{"compound": "diffusion of the Ru vacancy along the Σ7 (321)[-111] symmetric tilt grain boundary in CsCl-type RuAl", "method": "DFT (r2SCAN)", "remark": "not checked against measurements", "segregation energy relative to the same defect in bulk RuAl (negative = favourable) [eV]": -1.00}